Calculated properties

With DFT-r2SCAN, we obtain for a Ga atom (bonded to 4 O; 3.84 Å from the defect) at interstitial H (charge +1; as a hydroxyl; nearest metals Ga at 2.3 Å, Ga at 2.6 Å, Ga at 2.7 Å, Ga at 2.8 Å and Ga at 2.9 Å) in Ga2O3 in the amorphous state (remark: not checked against measurements; a learned potential made the glass; includes a lasting rearrangement of the glass; without the cell's charged background, about 0.2 eV higher per unit of positive charge; with the core hole its sign may differ) a Ga 1s binding energy shift without final-state effects, relative to the Ga average in the defect-free film of 0.17 eV and a defect-induced initial-state shift in the Ga 1s binding energy of the same atom of 0.06 eV.